At the optB88-vdW//rev-vdW-DF2 level, the reaction MoO2(acac)2* → MoO2(acac)* + acac* on Mo(110) precovered with 1.1 acac per nm² (1.75 nm² cell, acac: acetylacetonate) (remark: the same calculation in rev-vdW-DF2 missed its lab check on clean surfaces' barriers; the program warned about an electronic state; the barrier may be far too high, as the path may not begin at the reactant's lowest pose; the search may have missed a lower arrangement of the layer) shows an activation barrier from the adsorbed reactant of 0.52 eV. According to r²SCAN, Cu on Au's site in AuAl2 [Fm-3m] (remark: not checked against measurements) has a solution energy (against bulk Cu and bulk Au) of 0.91 eV. According to r²SCAN, an In dangling bond (backed by two As and two O) near the Al₂O₃/In-terminated InAs(001) interface (1.0 Å into the InAs from interface 1, the upper cation-terminated (001) face of InAs against Al2O3, total charge 0, reaction: In-H → bare In + H in a nearby bond) (remark: one path at one site in one model; the bonds that change differ from those named; not checked against measurements) has a reaction energy (final less initial state) of 0.10 eV. According to BEEF-vdW on rescaled rev-vdW-DF2 geometries, P in place of one Si atom 0.4 Å below the Sc-terminated ScSi(010) surface (axes c < a < b) (remark: the same calculation in rev-vdW-DF2 missed its lab check on pure metals) has a substitution energy (P taken from gaseous PH3 minus 3/2 H2, Si returned to solid Si) of -0.68 eV.